Computed values

t-Hf0.5Zr0.5O2 (100) slab in vacuum (P42/nmc, 8 cation layers), 1 NH3 adsorbed on each side of the slab per 37 Å² cell, Hf and Zr on alternating planes, indexed to a 3.6 × 3.6 × 5.2 Å bulk cell by PBEsol on r2SCAN+rVV10 geometries (remark: not checked against measurements; it may have no barrier to the lower form; sensitive to the arrangement of H; only metastable) → magnitude of the difference between its faces' vacuum levels 0.00 eV